pyrochlore Gd2Ti2O7 / r2SCAN / mean surface energy of the equilibrium shape 1.05 J/m² / flatness of the equilibrium shape 1 / elongation of the equilibrium shape 1 / sphericity of the equilibrium shape 0.91 / formation energy of a 5 nm particle -3.486 eV per atom